DFT results

According to r2SCAN+rVV10, one Na atom adsorbed on Si(111) with each topmost Si atom capped by a single H (remark: may depend on the cell and k-mesh) has a distance to the closest H atom at the energetically most favorable site of 2.27 Å, a h$_{ad}$ at the global-minimum site (zero at the clean surface's outermost atom) of 0.36 Å and an adatom local spin magnetic moment, magnitude, by Hirshfeld analysis at the energetically most favourable site of 0.00 Bohr magnetons.